Simulation summary

HSE06 predicts that ZnCd3TeSe3 (R3m, rhombohedral) (remark: doubtful: it includes the strain energy of another functional's geometry) has an energy of mixing from ZnCd3Te4 and ZnCd3Se4 in the P-43m structure of 13.05 meV/atom. WC predicts that ZnCd3Te2Se2 (Cmm2, orthorhombic) (remark: doubtful: it includes the strain energy of another functional's geometry) has an energy of mixing from ZnCd3Te4 and ZnCd3Se4 in the P-43m structure of 14.98 meV/atom.